When an H atom (neighbours Zn at 1.66 Å (which has 3 O), Zn at 1.76 Å (3 O); nearest O at 2.79 and 2.80 Å) at an O vacancy holding one H (charge +1; as H on metal; the missing O was bonded to 1 In and 3 Zn; nearest metals Zn at 1.9 Å, Zn at 1.9 Å, Zn at 2.3 Å, In at 2.4 Å and Ga at 3.6 Å) in amorphous InGaZnO4 (cooled at 270 K/ps) is calculated with DFT-r2SCAN (remark: such values missed their lab check, which had only other elements; a learned potential made the glass), the nuclear quadrupole coupling constant C_Q of ²H is 0.053 MHz and the electric-field-gradient (EFG) asymmetry η is 0.60.